Simulation summary

* gallium-doped 4H-SiC (P6_3mc) containing 1.0×10²¹ cm⁻³ of substitutional Ga_C (2.08% of that sublattice), periodic array of neutral dopants, site beside 4 Si (hexagonal), at the undoped r2SCAN lattice, site symmetry 3m, no spin-orbit coupling: TASK on r2SCAN geometries (remark: not checked against measurements; another form is close in energy, and other methods may prefer it; the valence band edge is ill-defined) computed mean energy of the second-lowest minority-spin Ga p level in the gap (above the valence band edge) 1.17 eV, computed bottom of the second-lowest minority-spin Ga p level in the gap (above the valence band edge) 1.08 eV, computed top of the second-lowest minority-spin Ga p level in the gap (above the valence band edge) 1.25 eV, filling of the second-lowest minority-spin Ga p level in the gap 51 %, share on Ga of the second-lowest minority-spin Ga p level in the gap 31 %
* 4H-SiC (P63mc) at a substitutional Ga doping level of 7.6×10²⁰/cm³ (1.56% of C lattice sites), periodic array of neutral dopants, site beside 4 Si (hexagonal), at the undoped r2SCAN lattice, site symmetry 3m, no spin-orbit coupling: HSE06 on r2SCAN geometries (remark: not checked against measurements; another form is close in energy, and other methods may prefer it) computed mean energy of the second-lowest minority-spin Ga p level in the gap (above the valence band edge) 1.68 eV, computed bottom of the second-lowest minority-spin Ga p level in the gap (above the valence band edge) 1.63 eV, computed top of the second-lowest minority-spin Ga p level in the gap (above the valence band edge) 1.75 eV, filling of the second-lowest minority-spin Ga p level in the gap 20 %, share on Ga of the second-lowest minority-spin Ga p level in the gap 30 %